TiSi2 (Fddd, no. 70), migration of the Os interstitial, axes a < b < c by DFT-r2SCAN -> Os magnetic moment at the saddle point 0 μ_B, defect relaxation volume in the saddle-point configuration 23.2 Å³, minimum Os-Si distance at the transition state 2.30 Å, minimum Os-Ti distance at the transition state 2.51 Å